Crystal, Symmetry, Method, Formation energy [eV atom⁻¹]
Co2MoTa2V, C2/m, r2SCAN+rVV10, -0.07
AgCuScSi, F-43m, PET-MAD-S 1.6 (machine-learned potential), -0.18